| formula | symmetry | system | functional | remark | result |
|---|---|---|---|---|---|
| the fourth transition state in the aqueous cleavage of the Si-O bond of SiF3-OSiH3 (a cluster model of SiO2) by acid hydrolysis with H3O⁺ | - | 3 further explicit waters, etchant at 1 mol/L, associative path; at this point: Si-O breaks | B3LYP-D4/C-PCM | - | silicon–oxygen separation along the bond to the leaving group 2.481 Å; magnitude of the unstable-mode frequency 58 cm-1 |
| the gas-phase reaction Ge(guan)2 → Ge(guan) + guan | - | guan: N,N'-diisopropyl-2-dimethylamidoguanidinato | PBE0-D3(BJ) | - | shortest Ge-N distance to the leaving ligand in the reactant 1.979 Å; longest Ge-N(leaving ligand) distance in the reactant geometry 2.405 Å; overall Wiberg-Mayer bond order between the leaving ligand and the rest of the complex 0.97; Σq_Bader over the atoms of the leaving ligand, reactant state -0.60 e; electronic dissociation energy to frozen fragments 370 kJ/mol |
| freestanding (011)-oriented HfO₂ thin film 4 cation layers thick, cut from the ferroelectric orthorhombic Pca2_1 phase | - | polarization along c, 1 OH⁻ adsorbed on the positive surface and 1 H⁺ on the negative surface per 37 Å² cell | r2SCAN+rVV10 | not checked against measurements; sensitive to the arrangement of H; the k-mesh can miss a band edge | ionization potential (IP) on the positive-polarization side 7.04 eV; ionization energy (IE) at the face with negative polarization charge 5.88 eV; EA of the positively polarized surface 2.70 eV; P− surface electron affinity 1.53 eV; calculated band gap (counting any surface states) 4.35 eV |
| H2S adsorbed on Ge(100)-(2×1), with one OH and one H on each dimer, and every OH on the same side of the row | - | coverage 0.78 per nm², intact | HSE06-D3//r2SCAN+rVV10 | not checked against measurements | adsorption energy E_ads (negative = exothermic) -0.50 eV |
| a-Al₂O₃ with an OH site density of 7.2 sites/nm² | - | trimethylaluminium adsorbed on a full inhibitor layer of (dimethylamino)trimethylsilane (bound by SiMe3(NMe2) + H* → SiC3H9* + C2H7N; 2.7 per nm²), surface cell area 1.11 nm² | optB88-vdW//r2SCAN+rVV10 | not checked against measurements; one patch of a glass that a learned potential made; the slab has a lower form | E_ads of the molecule (negative = bound) -0.89 eV |
| K adatom on free-standing 1H-WSe₂ monolayer with a WSe_3 vacancy cut from the upper face, one W removed with three of its Se neighbours | - | landing site for approach from below | r2SCAN+rVV10 | - | Bader charge on the K atom 0.87 e; Hirshfeld moment on K 0.00 μB; total spin magnetic moment 1 μB; nearest-neighbour K–Se distance 3.42 Å; nearest-neighbour K–W distance 3.70 Å |
| P21/c ZrO₂ with 12.5% of the cations replaced by Sb, charge-balanced by O vacancies at 3.12% site concentration | - | unstressed, disorder represented by a single Zr₂₈Sb₄O₆₂ quasirandom cell | HSE06 on r2SCAN+rVV10 geometries | not checked against measurements | energy above the polar orthorhombic phase (Pca2_1) -44.8 meV per formula unit |
| normal-density amorphous SiO₂ generated by bond switching | - | one NH3 molecule, at rest in the deepest energy well of a single cell, centered 2.31 Å from the closest atom of the undisturbed matrix, with a closest contact of 2.05 Å between N and Si | r2SCAN+rVV10 | the glass is a bond-switching model | highest harmonic frequency of the guest (host atoms fixed) 3530 cm-1; harmonic wavenumber ν̃ of the 2nd highest guest mode in a rigid glass matrix 3510 cm-1; 3rd highest harmonic normal-mode frequency of the gas species with the glass network fixed 3400 cm-1; 4th highest harmonic frequency from the guest-only partial Hessian 1630 cm-1; 5th highest harmonic frequency from the guest-only partial Hessian 1620 cm-1; 6th highest harmonic frequency from the guest-only partial Hessian 1280 cm-1 |
| C₂H₄ adsorbed on the Si-terminated C54 TiSi₂(111) surface | - | - | detailed balance with unit sticking on rev-vdW-DF2 | this method missed its lab check on binding energies | log₁₀ of the desorption rate coefficient in s⁻¹ at 200 °C 8.5; log₁₀ of the desorption rate coefficient in s⁻¹ at 300 °C 9.9; log₁₀ of the desorption rate coefficient in s⁻¹ at 400 °C 10.9 |
| gas-phase dissociative electron attachment e⁻ + TaCl3(OEt) → TaCl3⁻ + OEt | - | - | B2GP-PLYP-D3(BJ)//ωB97X-D3(BJ) | not checked against measurements; a ground state's spin is unsure; a structure keeps a stray imaginary mode | minimum energy thermochemically required for the reaction at 0 K 3.43 eV |
| low-density a-InGaZnO₄ model with ρ = 5.53 g·cm⁻³ | - | In atom (bonded to 5 O and 1 H; to 6 O without the defect; 1.97 Å from the defect) at an O vacancy holding one H (charge -1; as H on metal; the missing O was bonded to 3 In and 1 Zn; nearest metals In at 1.7 Å, Zn at 2.0 Å, In at 2.5 Å, In at 2.7 Å and In at 2.8 Å) | r2SCAN meta-GGA | such values missed their lab check, which had only other elements; a learned potential made the glass; it may ionize in a larger cell; metals trap two of the electrons, and in HSE06 such forms are almost never as stable as charge +1 | ¹¹⁵In C_Q -166 MHz; EFG asymmetry parameter η 0.67 |
| the aqueous cleavage of the Si-H bond of Si(OSiH3)3-H (a cluster model of silicon's native oxide) by water (helped by H3PO4) | - | 3 further explicit waters, etchant at 1 mol/L, associative path | LC-ωPBE-D3(BJ)/SMD//B3LYP-D4 | this method missed its lab check; in ωB97M-V/SMD it lies below a neighboring minimum, so is no barrier from that side | first transition-state free energy referenced to the reactants at infinite separation (silicon–oxygen bond formation, 25 °C) 69.1 kJ/mol |
| anatase TiO₂ (001) (bulk I41/amd, free-standing slab, 6 cation layers) | - | 2×2 lateral supercell (A = 57 Å²), top and bottom surfaces each carrying 3 HF | r2SCAN on r2SCAN+rVV10 geometries | not checked against measurements | γ_surf (mean of both faces, relative to the crystal and free HF at 0 K) -0.32 J m⁻²; adsorption energy per HF relative to the bare film (negative if favorable) -1.771 eV |
| bare Pt(111) | - | MoO2Cl2 adsorbed on a full inhibitor layer of trimethoxy(propyl)silane (bound by Si(nPr)(OMe)3 → SiC6H15O3* + ½ H2; 1.8 per nm²), 1.67 nm² cell | r2SCAN+rVV10 | - | minimum Mo(molecule)–H(inhibitor) distance 3.06 Å; height of the precursor Mo atom above the topmost heavy atom of the undisturbed layer 0.5 Å; total Bader charge of the adsorbed molecule -0.31 e |
| MgO | Fm-3m | Cu on Mg's site, charge -1 | HSE06 hybrid DFT | - | nearest-neighbor Cu–O distance (6 O atoms) 2.21 Å; Cu–O bond-stretching force constant (6 nearest O neighbours) 1.3 eV/Å² |
| two H at a single O vacancy site in amorphous In Ga Zn oxide with In, Ga and Zn in the atomic ratio 10:1:1 | - | site-averaged value | DD-PBE0 | a learned potential made the glass; not checked against measurements; a larger cell would probably lower r2SCAN's barrier at most sites | min. single-hop barrier (2 metal-bound H → H₂, charge 0) 1.36 eV |
| t-phase (P42/nmc) ZrO₂ with Y and Ti dopants on 6.25% and 3.12% of the cation sites and compensating vacancies on 1.56% of the O sublattice | - | unstressed, disorder represented by a single Zr₂₉Y₂TiO₆₃ quasirandom cell | DFT-LDA | not checked against measurements | smallest pseudocubic lattice constant 5.048 Å; intermediate pseudocubic lattice constant 5.048 Å; length of the longest pseudocubic cell edge 5.090 Å |
| clean Cu(111) | - | reaction HfCp(NMe2)3 → C11H22HfN3* + H* (by C-H scission; HfCp(NMe2)3 = (cyclopentadienyl)tris(dimethylamido)hafnium) at a full inhibitor layer of ethanol (bound by EtOH → C2H5O* + ½ H2; 4.7 per nm²), surface cell area 1.48 nm² | optB88-vdW//r2SCAN+rVV10 | not checked against measurements; a product has no bond to the surface, and might desorb; the inhibitors move aside, over an unknown barrier | ΔEr for forming the adsorbed products from the non-interacting reactants 0.42 eV |
| one In adatom on unsupported monolayer graphene bearing a divacancy in the 555-777 configuration | - | - | RPBE on r2SCAN+rVV10 geometries | not checked against measurements | penetration barrier through the sheet from the landing site 7.57 eV |
| gaseous c-C2H4O⁻ | - | doublet, rearranged, anion of: ethylene oxide | ωB97X-D3(BJ) | the ion is at best metastable | zero-point energy correction 1.414 eV; lowest normal-mode frequency (harmonic) 319 cm-1; highest harmonic vibrational frequency 3170 cm-1 |
| clean Ru(0001) | - | inhibitor layer of N,N-dimethylaniline (bound by PhNMe2 → C8H10N* + ½ H2), 1.57 nm² supercell, coverage of 0.6 molecules/nm² | r2SCAN+rVV10 | - | mean nitrogen-ruthenium bond length to the surface 2.18 Å; mean carbon-ruthenium bond length to the surface 2.30 Å; mean qB of the largest adsorbed fragment of each molecule -0.55 e; inhibitor-induced change in the dipole moment of the cell, relative to the uninhibited surface, positive if its positive end points away from the surface 0.91 e Å |
| clean Ge(001)-2×1 | - | reaction SiH4(g) → SiH3* + H* (dissociative adsorption; SiH3 goes to the Sn atom and H to the Ge atom) at neighbouring atoms of two dimers in one row (bare Ge and bare Sn), 2.56 nm² cell | RPBE//r2SCAN+rVV10 | not checked against measurements | reactant adsorption energy (negative if bound) 0.24 eV; energy of reaction, from isolated reactants to product -0.33 eV |
| gaseous AlBr3(py) | - | name: tribromo(pyridine)aluminium | ωB97M-V//ωB97X-D3(BJ) | - | weight of C-centered 2p orbitals in the relaxed anion's excess-electron orbital 74 %; weight of N-centered 2p orbitals in the relaxed anion's excess-electron orbital 22 %; r_rms of the extra electron's orbital in the relaxed anion 2.0 Å |
| Na + Ru system (two neutral atoms in free space) | - | collision: head-on, energy: CM frame, electronic state: lowest found | scalar-relativistic r2SCAN | not checked against measurements | minimum approach distance at an energy of 1 eV 1.950 Å; minimum approach distance at an energy of 3 eV 1.768 Å; minimum approach distance at an energy of 10 eV 1.484 Å; minimum approach distance at an energy of 30 eV 1.233 Å; minimum approach distance at an energy of 100 eV 0.956 Å; minimum approach distance at an energy of 300 eV 0.708 Å |